First-principles data

crystal & space group & system & functional & remark & result \\
\hline
BaNi$_{2}$Si & Pmmn, #59 & (1 0 0) face, film thickness 4.0 Å & DFT-LDA & doubtful & density of states within about 0.2 eV of the Fermi level 0.501 states/eV per atom \\
Sc$_{2}$ZrZn & P4/mmm, #123 & - & DFT (PBEsol) & - & density of states within about 0.2 eV of the Fermi level 1.044 states/eV per atom; shear modulus (Hill average) 41.37 GPa; Young's modulus (Hill average) 105.4 GPa; elastic constant C11 126.3 GPa; elastic constant C12 45.20 GPa; elastic constant C13 63.15 GPa \\
CaNi2P4 & Fddd & (100) surface, 6.4 Å film & r2SCAN meta-GGA & - & density of states within about 0.2 eV of the Fermi level 0.482 states/eV per atom \\
ScGe & Pnma & (001) surface, 5.4 Å film & HSE06 hybrid DFT & - & density of states within about 0.2 eV of the Fermi level 0.672 states/eV per atom \\
TiV$_{2}$Mn & Immm, #71 & - & DFT-LDA & - & density of states within about 0.2 eV of the Fermi level 1.030 states/eV per atom; mean Fermi velocity 3.090 10⁵ m/s \\
FeB-type ZrGe & - & (1 1 0) face, film thickness 3.4 Å & r2SCAN+D3(BJ) & - & density of states within about 0.2 eV of the Fermi level 0.758 states/eV per atom \\
NbVS5 & P21/m & sheet, 2 layers & DFT-LDA & - & density of states within about 0.2 eV of the Fermi level 0.377 states/eV per atom \\
CrPd3Cu3 & - & (0001) film, about 11 Å thick (on the ordered crystal's own axes) & HISS & not the ground state & density of states within about 0.2 eV of the Fermi level 0.274 states/eV per atom; spin polarisation near the Fermi level 13.76 %; largest spin moment on one atom 3.976 μB \\
AgCu$_{2}$ & P$\bar{3}$m1, #164 & (11$\bar{2}$0) face, film thickness 6.7 Å & r2SCAN meta-GGA & doubtful: the k-mesh, or the interpolation on it, may be too coarse & density of states within about 0.2 eV of the Fermi level 0.248 states/eV per atom \\
CuZn$_{2}$Al & Pmmn, #59 & (1 0 0) face, film thickness 6.4 Å & r2SCAN+rVV10 & - & density of states within about 0.2 eV of the Fermi level 0.274 states/eV per atom \\
HfCoSi & Pnma & (001) surface, 3.5 Å film & HSE06 hybrid DFT & - & density of states within about 0.2 eV of the Fermi level 0.491 states/eV per atom \\
NiAl5 & P-3m1 & - & r2SCAN meta-GGA & - & density of states within about 0.2 eV of the Fermi level 0.372 states/eV per atom \\
Ir$_{4}$Cu & I4/m, #87 & (1 0 1) face, film thickness 9.6 Å & SCAN+rVV10 & - & density of states within about 0.2 eV of the Fermi level 0.910 states/eV per atom \\
SrIn$_{2}$Bi & Pmmn, #59 & - & MS0 & - & density of states within about 0.2 eV of the Fermi level 0.336 states/eV per atom \\
Mn$_{2}$Rh$_{3}$Sb & P$\bar{3}$m1, #164 & (10$\bar{1}$0) face, film thickness 11.3 Å & HSEsol & - & density of states within about 0.2 eV of the Fermi level 0.283 states/eV per atom; spin polarisation near the Fermi level -5.72 %; largest spin moment on one atom 4.420 μB \\
Au$_{3}$Sn$_{2}$Bi & P2$_{1}$/m, #11 & (0 1 0) face, film thickness 4.2 Å & WC & - & density of states within about 0.2 eV of the Fermi level 0.405 states/eV per atom \\